Calculated properties

Compound, System, Theory, Remark, Quadrupole coupling C_Q of ¹¹⁵In [MHz], Field-gradient asymmetry η
amorphous InGaZnO₄ (a-InGaZnO₄), "In atom (neighbours O at 2.04, 2.07, 2.08, 2.19 and 2.27 Å; nearest metal Ga at 2.92 Å; 2.31 Å from the defect) at an O vacancy (charge +2; the missing O was bonded to 2 In and 1 Ga; nearest metals In at 2.3 Å, Ga at 2.9 Å, In at 3.0 Å, Ga at 3.7 Å and Ga at 3.8 Å)", LAK on r2SCAN geometries, "such values missed their lab check, which had only other elements; a learned potential made the glass", -298, 0.48